Simulation summary

Crystal  Symmetry  Method  Remark  E_f [eV atom⁻¹]  measured
LaTiO₂Te  P4/mmm  SevenNet-0 (machine-learned potential)  -  -1.87  -
Mn₃Ru₃AsP₂  P6̄  PET-OMat-S (machine-learned potential)  -  -0.43  -
Co2Ag3Ru  P2/m  DFT (PBEsol)  -  0.46  -
Na₂TiMoO₆  R3  DFT (PBEsol)  -  -2.38  -
BaSrTi₂O₆  Amm2  PW91  doubtful: it includes the strain energy of another functional's geometry  -3.32  -
YScAlN3  Amm2  DFT (PBEsol)  -  -1.49  -
NiSi  Fm-3m  MACE-MPA-0 (machine-learned potential)  -  0.00  NiSi (Pnma): formation enthalpy -85.9 kJ/mol
InGaNAs  P3m1  DFT-LDA  -  -0.19  -